BaCaO4Ru (space group I4mm) / PBE / electronic DOS in a window of about ±0.2 eV centered on the Fermi energy 0.514 states/eV per atom
Ge2Ni2Y (space group I4/mmm) / PBE / electronic DOS in a window of about ±0.2 eV centered on the Fermi energy 0.679 states/eV per atom
CoInRuTa (space group P4mm) / PBE / electronic DOS in a window of about ±0.2 eV centered on the Fermi energy 0.724 states/eV per atom / average Fermi velocity 1.958 10⁵ m/s / near-EF spin polarization 5.89 % / polarization-averaged intraband plasma energy 2.769 eV / intraband plasma frequency ωp (E ∥ ab) 3.055 eV / bulk resistivity × MFP, directional mean 18.38 10⁻¹⁶ Ω m²
bcc Ta, +1.12% shear strain between [110] and [001] / revPBE / electronic DOS in a window of about ±0.2 eV centered on the Fermi energy 1.368 states/eV per atom / average Fermi velocity 5.761 10⁵ m/s / strain energy Es 0.464 meV/atom / shear stress 0.814 GPa